When the (01-12) face of SrGeF₆ (R-3) (F termination above 2 F, from the bulk band edges) is calculated with r²SCAN, the electron affinity is 2.53 eV.
When the (111) surface of BaSr3S4 (P4/mmm) (ending in SrS over SrS and SrS, from the bulk band edges) is calculated with r2SCAN+rVV10, the electron affinity is 2.15 eV.
When the (001) face of Cs₂NiN₄O₁₂ (P-1) (CsO termination above O, from the bulk band edges) is calculated with r2SCAN+U, the electron affinity is 2.36 eV.
We ran r²SCAN on the (023) surface of SrGa2S4 (Cccm) (ending in half a plane of Ga2S2 over S, from the bulk band edges) and found that its electron affinity is 3.18 eV.